DFT results

Formula  Symmetry  Theory  Result
ZnMgCa  Pnma  GGA-PBEsol  density 3.01 g/cm³; states at Fermi level 0.58 per eV per atom
CsNaI2F4  C2/c  r2SCAN+rVV10  density 4.37 g/cm³; energy above competing phases 80 meV/atom; cohesive energy 3.02 eV/atom
BiPdK2  Cmcm  r2SCAN+rVV10  density 5.05 g/cm³; energy above competing phases 104 meV/atom; cohesive energy 2.53 eV/atom; states at Fermi level 0.65 per eV per atom
Ra3PbO  Pm-3m  r²SCAN  density 8.18 g/cm³; energy above competing phases -34 meV/atom; cohesive energy 3.42 eV/atom; states at Fermi level 0.02 per eV per atom
MoHfSb4  Cm  r²SCAN  density 9.12 g/cm³; energy above competing phases -5 meV/atom; cohesive energy 3.93 eV/atom; states at Fermi level 0.07 per eV per atom
Sn6YSr  P4/mmm  GGA-PBE  density 6.70 g/cm³; energy above competing phases 9 meV/atom; cohesive energy 3.52 eV/atom; states at Fermi level 0.49 per eV per atom
HgPbI4  Cm  optB86b-vdW  density 6.10 g/cm³
BeLi2Si  P6_3/mmc  GGA-PBEsol  density 1.56 g/cm³; states at Fermi level 0.10 per eV per atom